Compound	Case	Functional	Bond length between C and Br [angstrom]	Bond length between C and F [angstrom]	Carbon–carbon distance [angstrom]
gaseous CF2BrCF2Br	name: 1,2-dibromotetrafluoroethane	ωB97X-D3(BJ)	1.924	1.336	1.554